Calculated properties

* bare GaP(110), etch step *GaCl + HCl(g) → *GaCl-Cl + H (on 1 P), where Cl is shared with Ga (HCl splitting its H-Cl bond; once the site has reacted with 1 HCl), 1.25 nm² cell: ωB97M-V//r2SCAN+rVV10 (remark: not checked against measurements; a higher saddle may lie on the way; the saddle covers only a later part of the step; the saddle covers only part of the step) barrier height for the reverse reaction 0.04 eV
* α-Al2O3 (space group R-3c), Ca on Al's site next to Zr on Al's site, charge +2, spin 1, about C1 symmetry, nucleus: Al with 6 O at 1.80 to 2.19 Å, 2.19 Å from the atom with the most spin: r2SCAN on HSE06 geometries quadrupole coupling constant C_Q(²⁷Al) -6.42 MHz, Voronoi atomic spin population ρ -0.005 electrons
* gaseous FeH(CO)4, name: tetracarbonylhydridoiron: binary-encounter-Bethe (BEB) theory on Hartree-Fock orbitals with an ωB97M-V threshold (remark: not checked against measurements; its ionization threshold is unsure) total electron-impact ionization cross section at 10 eV 0.149 Å², total electron-impact ionization cross section at 12 eV 0.409 Å², total electron-impact ionization cross section at 15 eV 0.977 Å²
* c-boron nitride, vacancy on the N sublattice adjacent to a substitutional C impurity at the N site, charge +2, Cs symmetry, atom: the defect's C, with 4 B as neighbours: r2SCAN meta-GGA largest wavenumber from the one-atom partial Hessian (rest of the lattice frozen) 1106 cm^-1, single-atom vibrational frequency along the axis of intermediate stiffness with all other atoms frozen 1023 cm^-1, Einstein wavenumber along the softest principal axis (all other atoms fixed) 785 cm^-1
* zirconium diboride (ZrB₂) (space group P6/mmm), substitutional Ag impurity at the Zr site, rich limits from the elemental reference phases or the onset of spontaneous vacancy formation, neglecting secondary compound phases: PBEsol on r2SCAN geometries (remark: not checked against measurements; may not be converged with the cell's size) defect formation energy of dissolved Ag, Zr-rich chemical potentials, bulk Ag reference 5.94 eV, defect formation energy of dissolved Ag, B-rich chemical potentials, bulk Ag reference 2.70 eV
* slab of Si(100)-(2×1) with each dimer atom capped by one H and 5.1 caps per nm² subsequently exchanged for Br, recoil ejection of SiBr from the surface, single trajectory, recoil energy 17.54 eV, whole SiBr group kicked along the outward surface normal, 3 Si–Si bonds to the surface, group's Si atom 2.08 Å below the topmost atom, 1.18 nm² cell, 0 K: r2SCAN molecular dynamics E_kin,⊥(SiBr) at t = 76.58 fs 8.46 eV, E_kin,⊥(SiBr) at t = 89.65 fs 8.09 eV, E_kin,⊥(SiBr) at t = 102.85 fs 7.92 eV
* a-InGaZnO₄ terminated by OH at an areal density of 6.9 nm⁻², band of the twist of SiH2 bonded to two O (one mode per cell) at the reacting site after the step O-SiH2(NHtBu)* + H2O → O-SiH2(OH)* + tBuNH2 (earlier: SiH2(NHtBu)2 binds at O-H and loses NHtBu as tBuNH2), cell area 1.2 nm²: DFT (PBEsol) (remark: such values missed their lab check in r2SCAN+rVV10; one small patch, and a learned potential made the glass; the product may have lower forms) harmonic wavenumber 736 cm^-1
* bare Co(0001), Cl atom (in Cl2Mo; bonded to Mo, and to Co of the surface; one of 2 alike) of the adsorbed product of the step MoCl3* → MoCl2* + Cl* (earlier: MoCl5 dissociates at its bond to Cl, then the fragment gives Cl to the face), coverage 1.19 per nm²: PBEsol ΔSCF on r2SCAN+rVV10 geometries (remark: its lab check passed, but had no case like this; the product may have lower forms) Cl 2p3/2 binding energy (referenced to the Fermi level, calibrated to one measured line) 198.68 eV
* F interstitial near the amorphous Al₂O₃/amorphous InGaZnO₄ interface, depth 6.3 Å in amorphous InGaZnO₄ measured from interface 2, bonds to 2 In in the +1 charge state and to 2 In and 1 Zn in the -1 state: HSE06 hybrid DFT (remark: one site in one model) total spin moment in charge state 0 1 μ_B, distance from the F atom to its nearest bonded neighbor, In, in the 0 charge state 2.195 Å, IAO charge on the fluorine atom (q = 0) -0.54 e, highest Hirshfeld atomic spin density, on O, q = 0 0.54 μ_B
* amorphous In-Zn-O with In:Zn = 1:5, Zn atom (bonded to 4 O; 3.93 Å from the defect) at an O vacancy (charge 0; the missing O was bonded to 1 In and 3 Zn; nearest metals Zn at 1.3 Å, Zn at 1.5 Å, Zn at 2.1 Å, In at 2.6 Å and In at 3.4 Å): LAK on r2SCAN geometries (remark: such values missed their lab check; a learned potential made the glass; includes a lasting rearrangement of the glass) C_Q (e²qQ/h) of ⁶⁷Zn -12.6 MHz
* amorphous Ga-Zn-O with Ga:Zn = 5:1, O atom (bonded to 3 Ga; 2.89 Å from the defect) at interstitial H (charge +1; as a hydroxyl; nearest metals Ga at 2.3 Å, Ga at 2.4 Å, Ga at 2.7 Å, Ga at 2.9 Å and Ga at 3.0 Å): r2SCAN meta-GGA (remark: such values missed their lab check; a learned potential made the glass) ¹⁷O NMR quadrupolar coupling parameter C_Q 4.94 MHz, EFG asymmetry parameter η 0.52
* 2H-stacked MoTe₂ (P63/mmc) in which antimony substitutes for 1% of the tellurium atoms (impurity density 2.6×10²⁰ cm⁻³), ordered uncharged dopants in a bulk layered crystal, r2SCAN+rVV10-optimized lattice of the undoped material, spin-orbit effects ignored: r2SCAN on r2SCAN+rVV10 geometries (remark: not checked against measurements) hole Fermi energy E_v − E_F of the undoped host at equal hole density in the rigid-band approximation 0.097 eV, Fermi-level density of states N(E_F) for the same number of holes in rigid host bands 5.3e+21 per eV per cm³
* amorphous Ga-Zn oxide (Ga:Zn = 1:2), O atom (bonded to 1 Ga and 2 Zn; 3.33 Å from the defect) at an O vacancy holding one H (charge -1; as H on metal; the missing O was bonded to 4 Zn; nearest metals Zn at 1.8 Å, Zn at 1.8 Å, Zn at 2.0 Å, Zn at 2.2 Å and Ga at 3.1 Å): LAK on r2SCAN geometries (remark: such values missed their lab check; a learned potential made the glass; it may ionize in a larger cell; metals trap two of the electrons, and in HSE06 such forms are almost never as stable as charge +1) ¹⁷O NMR quadrupolar coupling parameter C_Q 2.84 MHz
* hafnon (hafnium silicate), vacancy on the O sublattice adjacent to a substitutional Ti impurity at the Hf site, most stable geometry for each charge state: HSE06 hybrid DFT (remark: its two charges lie on unlike sites or axes; not checked against measurements) charge-state transition level (+2/+1) referenced to the VBM 2.94 eV, pressure coefficient of ε(+2/+1) − E_V 19 meV/GPa, pressure derivative of the (+2/+1) level depth below the conduction-band minimum 5 meV/GPa
* polar o-phase (Pca21) ZrO₂ (010) film with 6 layers of metal ions and vacuum on both sides, polarization along c, H₂O adsorbed on both sides, 4 per side per 27 Å² surface cell: r2SCAN+rVV10 (remark: not checked against measurements) expansion (+) or contraction (−) of the 1–2 cation layer spacing relative to bulk (numbering starts at the outermost layer, both faces averaged) -1.7 %, expansion (+) or contraction (−) of the 2–3 cation layer spacing relative to bulk (numbering starts at the outermost layer, both faces averaged) 0.1 %, expansion (+) or contraction (−) of the 3–4 cation layer spacing relative to bulk (numbering starts at the outermost layer, both faces averaged) -0.4 %
* hexagonal lanthanum oxide, substitutional N impurity at the O site adjacent to a substitutional Ge impurity at the La site, charge +1, spin 1/2, on the O site with 4 La at a mean 2.39 Å, about C1 symmetry, nucleus: La with 6 O at 2.35 to 2.75 Å and 1 N at 2.61 Å, 2.61 Å from the atom with the most spin: r2SCAN on HSE06 geometries (remark: this charge is never the stable one; the isotropic part lacks core polarization) isotropic hyperfine constant a_iso of ¹³⁹La 4.95 MHz, b(¹³⁹La) (A∥ = a_iso + 2b) 8.48 MHz